Compound  Symmetry  Case  Theory  Remark  Result
Ni2SiP  Pbca, #61  -  hybrid DFT (HSE06)  -  calculated energy band gap 0.00 eV
indium aluminum nitride (InAlN2)  Pna21, #33  C in an interstitial position (C_i)  the study of a defect (r2SCAN, against HSE06's band edges)  -  defect formation energy at mid-gap under the most favorable growth conditions 3.82 eV; midgap interstitial formation energy E_form relative to the elemental phase 3.82 eV
barium strontium lutetium oxide (Ba24Sr11LuO36)  Pmmm, #47  (011) surface  DFT (r2SCAN)  -  E_surf 0.40 J/m^2
scandium hafnium nitride (Sc4HfN4)  I4/m, #87  -  DFT (r2SCAN)  -  relative area of the {001} form in the equilibrium morphology 30.7 %
silver manganese gallium oxide (Ag8MnGa7O16)  C2/m, #12  -  hybrid DFT (HSE06)  -  largest atomic magnetic moment 3.37 μB; magnetic polarization J 0.12 T
CaB2O4-I  -  compare: structure  PBEsol against the same structure relaxed again  -  PBEsol total energy minus that of the lower structure in the attempt's report 44 meV per atom
Hf5Ge3  P63/mcm  -  r2SCAN+rVV10  -  magnetic moment per atom 0.00 μ_B/atom
K2NiF4-type Rb2MgF4  I4/mmm, #139  -  r2SCAN+rVV10  -  volume 15.9 Å^3/atom
Lu4AsS3  I4/mmm, #139  -  r2SCAN+rVV10  -  elongation ratio of the Wulff shape 1; Wulff shape flatness 1.01; Wulff-shape surface energy Σγ_hkl A_hkl/ΣA_hkl 0.899 J/m^2; E_form (5 nm NP) -1.872 eV/atom; degree of sphericity of the equilibrium crystal habit 0.81
Ba-Y-Mg compound BaYMg17  R3m, #160  -  DFT-LDA  -  bulk modulus K 38 GPa
Cd3Se2S  Cc, #9  -  hybrid DFT (HSE06)  -  magnetic moment per atom 0.00 μ_B/atom
(105) Ti5ON4 surface  Immm, #71  -  DFT (r2SCAN)  -  E_surf 1.38 J/m^2
Ca-Zn-Ga compound CaZn2Ga  Amm2, #38  (001) surface  DFT (r2SCAN)  -  molecular N2 adsorption energy (DFT, r2SCAN) -0.29 eV
HfZrO  P21/c  (110) surface  DFT (r2SCAN)  -  E_surf 2.10 J/m^2
SrCuScTe3  Cmcm  -  DFT (r2SCAN)  -  ρ 5.71 g/cm3; ΔE vs. competing phases -3 meV per atom; atomisation energy per atom 4.05 eV/atom
Nb5AlC2  Immm  -  hybrid DFT (HSE06)  -  calculated energy band gap 0.00 eV
(100) rocksalt ZrC surface  -  sites: 1  RPA, on RPBE's structures  -  H adsorption energy (RPA) -0.47 eV
stannite CuZn2GaS4  -  -  hybrid DFT (HSE06)  -  calculated minimum direct energy gap 2.68 eV; calculated band gap in the presence of spin-orbit coupling 2.68 eV
Be26SbSe27  F-43m  -  DFT (r2SCAN)  -  calculated energy band gap 0.00 eV
TaRhGa  P63/mmc  -  DFT (r2SCAN)  -  magnetic moment per atom 0.00 μ_B/atom
Hf-Zr-Fe compound HfZr2Fe9  R-3m, #166  -  DFT (r2SCAN)  -  ΔHf -0.13 eV/atom
hafnium zirconium nitride (Hf3ZrN4)  P63/mmc, #194  Se in an interstitial position (Se_i)  DFT (r2SCAN)  -  difference in total cell magnetic moment (with minus without one interstitial Se atom) 0.00 μB
(201) Y4GeTe3 surface  Cmmm, #65  -  r2SCAN+rVV10  -  E_surf 0.69 J/m^2
Sc3InO  Pm-3m  (221) surface  DFT (r2SCAN)  -  work function Φ 3.57 eV
ZrGeTe3  Pnma, #62  -  hybrid DFT (HSE06)  -  calculated energy band gap 0.41 eV
zinc cobalt oxide (Zn2Co3O8)  P63mc, #186  -  DFT (r2SCAN)  -  bulk modulus K 180 GPa
(0001) K2SeO3 surface  P-3, #147  -  r2SCAN+rVV10  may be polar  E_surf 0.70 J/m^2
lanthanum tungsten nitride (La2WN3)  C2/m, #12  -  DFT (r2SCAN)  -  shear elastic modulus 89 GPa; Young modulus 227 GPa
strontium calcium titanium oxide (Sr3CaTi4O12)  Pm, #6  (101) surface  DFT (r2SCAN)  -  E_surf 1.21 J/m^2
Sc8PtAu2  C2/m  -  DFT (r2SCAN)  -  ρ 6.69 g/cm3; ΔE vs. competing phases 27 meV per atom; atomisation energy per atom 4.70 eV/atom; total DOS at the Fermi energy 0.35 per eV per atom
Ba24Bi15O60(AsO4)  R3m, #160  -  DFT (r2SCAN)  -  calculated energy band gap 1.95 eV
potassium platinum antimonide (K6PtSb2)  R-3m, #166  (01-12) surface  r2SCAN+rVV10  perhaps lowered by a distortion  E_surf 0.33 J/m^2